{"compound": "CH3CH(CH3)OH* decomposition to CH3CH(CH2)OH* + H* over Rh(111) in the presence of coadsorbed ethylcyclopentadienyl (EtCp) at 1.9 nm⁻²", "system": "simulation cell of 1.57 nm² in the surface plane", "method": "RPBE//rev-vdW-DF2", "remark": "it binds differently on the clean surface; the clean surface's cell may differ in width", "TS energy shift, covered minus clean surface, gas-referenced [eV]": 0.10}
{"compound": "Si3H8* → SiH3SiH2SiH2* + H* on F-precovered, Si-terminated Mo3Si(110) (14.8 F/nm²)", "system": "simulation cell of 1.35 nm² in the surface plane", "method": "r2SCAN+rVV10//rev-vdW-DF2", "remark": "the same calculation in rev-vdW-DF2 missed its lab check on clean surfaces' barriers; the layer has a lower arrangement that the search missed; the surface itself rearranges; counts from the reactant's rearranged layer; the top may be too high, as its layer is in a higher form than the reactant's; may include a further rebuilding of the surface; it binds differently on the clean surface", "TS energy shift, covered minus clean surface, gas-referenced [eV]": 2.04}
{"compound": "reaction Ir(EtCp)(chd)* + O* → Ir(cyclo[CH2CHCHCHCHCH])(EtCp)* + OH* on Ir(111) precovered with 5.0 O per nm²", "system": "1.61 nm² cell, chd: 1,3-cyclohexadiene", "method": "r2SCAN+rVV10//rev-vdW-DF2", "remark": "the same calculation in rev-vdW-DF2 missed its lab check on clean surfaces' barriers; the clean surface's cell may differ in width", "TS energy shift, covered minus clean surface, gas-referenced [eV]": 0.12}
{"compound": "reaction SiH2Cl2* → SiH2Cl* + Cl* on Si-terminated TaSi2(10-12) precovered with 9.2 Cl per nm²", "system": "simulation cell of 1.53 nm² in the surface plane", "method": "RPBE//rev-vdW-DF2", "remark": "the layer has a lower arrangement that the search missed; the surface itself rearranges; counts from the reactant's rearranged layer; the top may be too high, as its layer is in a higher form than the reactant's; may include a further rebuilding of the surface; the layer is metastable; only an estimate, as no saddle converged; it binds differently on the clean surface", "TS energy shift, covered minus clean surface, gas-referenced [eV]": 3.93}
{"compound": "the reaction Al(CH3)3* → Al(CH3)2* + CH3* on Al/Sc-terminated Al3Sc(111) precovered with 3.0 (Cp) per nm²", "system": "2.03 nm² cell", "method": "optB88-vdW//rev-vdW-DF2", "remark": "the same calculation in rev-vdW-DF2 missed its lab check on clean surfaces' barriers; the surface itself rearranges; may include a further rebuilding of the surface; it binds differently on the clean surface; the clean surface's cell may differ in width", "TS energy shift, covered minus clean surface, gas-referenced [eV]": 0.91}
{"compound": "reaction NiCp2* → Ni(Cp)* + (Cp)* on Ni/Si-terminated NiSi(111) precovered with 7.8 Ni per nm²", "system": "simulation cell of 1.54 nm² in the surface plane", "method": "rev-vdW-DF2", "remark": "this method missed its lab check on clean surfaces' barriers; it binds differently on the clean surface; the clean surface's value is doubtful", "TS energy shift, covered minus clean surface, gas-referenced [eV]": -2.72}
{"compound": "surface step Si3H8* → SiH3SiH2* + SiH3* on CoSi(100), cobalt/silicon-terminated, precovered by 0.6 iPr-dad per nm²", "system": "1.56 nm² cell, iPr-dad: 1,4-diisopropyl-1,4-diazabutadiene", "method": "r2SCAN+rVV10//rev-vdW-DF2", "remark": "the same calculation in rev-vdW-DF2 missed its lab check on clean surfaces' barriers; the slab's lower magnetic state isn't used; the clean surface's value is doubtful; the clean surface's cell may differ in width", "TS energy shift, covered minus clean surface, gas-referenced [eV]": -0.07}
{"compound": "Si2Cl6* → SiCl2SiCl3* + Cl* elementary reaction on Si-terminated IrSi ((011) facet, axes b < a < c) with an P precoverage of 10.2 per nm²", "system": "simulation cell of 1.57 nm² in the surface plane", "method": "r2SCAN+rVV10//rev-vdW-DF2", "remark": "the same calculation in rev-vdW-DF2 missed its lab check on clean surfaces' barriers; the saddle has no imaginary mode on a rigid slab; DFT didn't follow the whole path; it binds differently on the clean surface", "TS energy shift, covered minus clean surface, gas-referenced [eV]": 0.04}
{"compound": "the reaction Ni(CH2CHCH2)(Cp)* → Ni(CH2CHCH)(Cp)* + H* on Si-terminated NiSi2(111) precovered with 2.6 N(CH3)2 per nm²", "system": "1.15 nm² cell", "method": "rev-vdW-DF2", "remark": "this method missed its lab check on clean surfaces' barriers; it binds differently on the clean surface", "TS energy shift, covered minus clean surface, gas-referenced [eV]": 0.55}
{"compound": "the reaction CH3CH2I* → CH3CHI* + H* on Mo(110) precovered with 1.8 CH2CHCHCH2 per nm²", "system": "1.12 nm² cell", "method": "r2SCAN+rVV10//rev-vdW-DF2", "remark": "the same calculation in rev-vdW-DF2 missed its lab check on clean surfaces' barriers; the layer has a lower arrangement that the search missed; the clean surface's value is doubtful; only an estimate, as no saddle converged; a reactant or product has no intact minimum; further bonds break past the saddle", "TS energy shift, covered minus clean surface, gas-referenced [eV]": 0.08}
{"compound": "the reaction Si2Cl6* → 2 SiCl3* on Si-terminated CoSi2(111) precovered with 1.8 PF3 per nm²", "system": "1.12 nm² cell", "method": "rev-vdW-DF2", "remark": "this method missed its lab check on clean surfaces' barriers; a lower path, on which other bonds change too, may exist; only an estimate, as no saddle converged; the clean surface's value is doubtful", "TS energy shift, covered minus clean surface, gas-referenced [eV]": 0.34}
{"compound": "reaction Si3H8* → SiH3SiH2* + SiH3* on Ru/Si-terminated CsCl-type RuSi(110) precovered with 7.2 Cl per nm²", "system": "simulation cell of 0.97 nm² in the surface plane", "method": "optB88-vdW//rev-vdW-DF2", "remark": "the same calculation in rev-vdW-DF2 missed its lab check on clean surfaces' barriers; the surface itself rearranges; the layer rearranges into a higher form than its reference, and a lower one may exist; the clean surface was searched harder than the layer; only an estimate, as no saddle converged", "TS energy shift, covered minus clean surface, gas-referenced [eV]": 1.01}